{"compound": "amorphous mixed oxide of indium, gallium and zinc in the atomic proportions 2:1:1", "system": "O atom (bonded to 2 In and 1 Ga; 3.70 Å from the defect) at interstitial H (charge +1; as a hydroxyl; nearest metals Ga at 2.4 Å, In at 2.7 Å, In at 2.8 Å, Ga at 2.9 Å and Zn at 3.0 Å)", "method": "HSE06 on r2SCAN geometries", "remark": "such values missed their lab check; a learned potential made the glass", "C_Q (e²qQ/h) of ¹⁷O [MHz]": 5.40}